DFT results

Au3Pd3V2 (Fmmm) by HSE06 -> volume 16.2 Å³ per atom